Formula  Symmetry  Functional  Remark  Energy of mixing from W5Ag and W5Cu in the Cmmm structure [meV/atom]
orthorhombic W₁₀CuAg intermetallic  No. 71  OFR2  doubtful: it includes the strain energy of another functional's geometry  -0.022